Calculated properties

α-Al2O3 (R-3c), Li migration by the interstitial mechanism, path: the lowest for long-range travel within one plane, charge +1 by r²SCAN (remark: not checked against measurements) => migration barrier E_m 2.58 eV
Ag_5/h-BN monolayer, before reaction with the surface by GGA-PBEsol (remark: the same calculation in r2SCAN+rVV10 missed its lab check; the program warned about an electronic state) => energy of the heaped or upright form less the flat-lying form 0.07 eV
clean p(2×2)-reconstructed Si(100) surface with asymmetric (buckled) dimers after uptake of 5.1 H atoms/nm², removal of one surface atom as SiH(g), 1.18 nm² surface cell by rev-vdW-DF2//r2SCAN+rVV10 (remark: not checked against measurements; an upper bound) => removal energy at the easiest site found, with any ligands taken from the surface 6.31 eV
amorphous Ta2O5 with 4.7 OH per nm², HfI4 adsorbed, 1.27 nm² cell by transition-state theory on optB88-vdW//r2SCAN+rVV10 (remark: not checked against measurements; includes a surface proton's move; one patch of a glass that a learned potential made; the slab has a lower form) => Arrhenius activation energy of molecular desorption at 250 °C 2.36 eV, common logarithm of k_des in s⁻¹ for the molecularly adsorbed species leaving intact at 150 °C -10.2, common logarithm of k_des in s⁻¹ for the molecularly adsorbed species leaving intact at 250 °C -4.8, common logarithm of k_des in s⁻¹ for the molecularly adsorbed species leaving intact at 350 °C -1.2, common logarithm of k_des in s⁻¹ for the molecularly adsorbed species leaving intact at 450 °C 1.4
zinc monoxide, interstitial nitrogen, charge +2, spin 1/2, about Cs symmetry, nucleus: Zn with 3 O at 1.92 to 1.93 Å, 2.92 Å from the atom with the most spin, mean of 2 alike by HSE (remark: this charge is never the stable one; the isotropic part lacks core polarization) => zinc-67 hyperfine interaction along the principal axis of weakest coupling 3.31 MHz, intermediate-magnitude principal value of the ⁶⁷Zn hyperfine tensor 3.46 MHz, ⁶⁷Zn HFC tensor eigenvalue of greatest magnitude 5.05 MHz
YAl3N4 (Cm), Zn on Y's site, an ordered alloy, with the pure elements as reservoirs by rev-vdW-DF2 with HSE06 band edges (remark: not checked against measurements) => formation energy with the Fermi level at midgap 2.15 eV, equilibrium charge state for a mid-gap Fermi level -1 e
gas-phase reaction CuCl + SiCl3 → Cu + SiCl4 by transition-state theory with Eckart tunneling on r2SCAN-D4//ωB97X-D3(BJ) (remark: not checked against measurements; in ωB97M-V at 300 °C it's limited by collisions, so only an upper bound; overstated, as the saddle lies below the reactants) => log10 k at 100 °C (high-pressure limit, k in cm³ molecule⁻¹ s⁻¹) -9.5, log10 k at 200 °C (high-pressure limit, k in cm³ molecule⁻¹ s⁻¹) -9.5, log10 k at 300 °C (high-pressure limit, k in cm³ molecule⁻¹ s⁻¹) -9.4, log10 k at 400 °C (high-pressure limit, k in cm³ molecule⁻¹ s⁻¹) -9.4
one K atom on free-standing monolayer h-BN with a six-atom hole (one ring) whose 6 rim atoms each carry one H by r2SCAN+rVV10 (remark: this method missed its lab check) => binding energy at the global-minimum site with respect to the free atom, positive if bound 0.23 eV, E_TS (through-sheet penetration, free atom = 0) 1.40 eV, adsorption energy at the most stable site relative to bulk K, negative if more stable than the bulk 0.69 eV, transition-state energy for passing through the sheet, relative to bulk K 2.33 eV, most favourable site energy, adatom on the perfect sheet taken as zero -0.03 eV, saddle-point energy for permeation through the sheet, relative to an adatom on the pristine sheet 1.60 eV
amorphous SiO2 surface with an OH density of 4.1 nm⁻², reaction O-[C4H12NSi]* + Hf(OiPr)4 → O-Hf(OiPr)3* + [C4H12NSi]OiPr (Hf(OiPr)4 = tetraisopropoxohafnium) at a full inhibitor layer of bis(dimethylamino)dimethylsilane (bound by SiMe2(NMe2)2 + H* → SiC4H12N* + C2H7N; 2.1 per nm²), 1.45 nm² supercell by ωB97M-V//r2SCAN+rVV10 (remark: not checked against measurements; one patch of a glass that a learned potential made; the slab has a lower form) => reaction energy from the separated reactants to the adsorbed products -0.35 eV, overall reaction energy, separated reactants to separated products -0.54 eV
clean C54-TiSi2(001), surface Si atom (bonded to 3 Si and 3 Ti, and to O and Ru of the adsorbate; 0.3 Å below the adsorbate-free surface's top heavy atom) beside reacted RuO4 (split into O3Ru (on Si and Ti) and O (on Si and Ti)), adsorption density 0.64 nm⁻² by RPBE ΔSCF on r2SCAN+rVV10 geometries (remark: its lab check passed, but had no case like this; the thin slab distorts; the surface is metastable, as it has a lower form; other products may be lower) => Si 2p3/2 binding energy (referenced to the Fermi level, calibrated to one measured line) 99.99 eV, binding energy offset of the silicon 2p3/2 photoemission peak from the substrate's own peak 0.91 eV
gas-phase dissociation MgCl(OSiMe3) → MgCl + OSiMe3 by PBE0-D3(BJ)//ωB97X-D3(BJ) (remark: not checked against measurements) => 0 K bond dissociation energy 4.66 eV
InGaZnO4 quenched into the amorphous state at 270 K ps⁻¹, In atom (neighbours O at 2.09, 2.11, 2.13, 2.15 and 2.25 Å; nearest metal Ga at 2.97 Å; 2.03 Å from the defect) at an O vacancy (charge +1; the missing O was bonded to 2 In and 1 Ga; nearest metals Ga at 1.8 Å, In at 2.0 Å, In at 2.5 Å, Ga at 3.5 Å and In at 3.5 Å) by HSE06 on r2SCAN geometries (remark: not checked against measurements; a learned potential made the glass; this method's Ga and In couplings were 30 to 70% too small in two measured radicals; the isotropic part lacks core polarization; this form is never the stable one in HSE06) => ¹¹⁵In Fermi contact hyperfine coupling 420 MHz, smallest-magnitude principal value of the ¹¹⁵In hyperfine tensor 394 MHz, ¹¹⁵In hyperfine interaction along the principal axis of second-strongest coupling 396 MHz, largest-magnitude principal value of the ¹¹⁵In hyperfine tensor 470 MHz